Task: estimate the DFT (PBEsol) result for In2AlAs3 [Imm2].
Answer: lowest optical phonon at the zone centre (negative if imaginary) 52.42 cm⁻¹, mean lattice thermal conductivity at 300 K 15.22 W/(m K) and mean lattice thermal conductivity at 300 K with a single isotope of each element 15.23 W/(m K)

Task: estimate the HSE06 hybrid DFT result for hcp Ru [P6$_3$/mmc] (+3% [0001] uniaxial strain) (remark: without LO-TO splitting).
Answer: highest zone-center phonon frequency 223 cm-1